{"formula": "tetragonal Pt8 Ti1", "sg": "I4/mmm, tetragonal", "case": "face: (3 0 1), rich: Pt", "xc": "DFT-r2SCAN", "surface energy of the lowest termination of (301) at the Pt-rich limit [J/m²]": 1.57, "work function of the lowest termination of (301) at the Pt-rich limit [eV]": 5.64}